| Formula | Case | Theory | Remark | Segregation energy from its most stable site in bulk Cu (negative if bound) (mean per solute atom) [eV] |
|---|---|---|---|---|
| C segregated to the Σ75 (3 4̄ 0)/(2 1̄1 10) asymmetric grain boundary (52.2°) in fcc Cu | lowest arrangement found, 4.17 solute atoms per nm² | r2SCAN | not checked against measurements; the solute changed the boundary's structure; a lower structure may exist | -1.32 |